DFT results

Task: estimate the r2SCAN result for a (11-20) slab of Ba3MoN3 (barium molybdenum nitride) (P63/m).
Answer: work function Φ 1.92 eV

Task: estimate the r2SCAN result for ZrTaSb (zirconium tantalum antimonide) (Pnma).
Answer: shear modulus 69 GPa and elastic modulus 178 GPa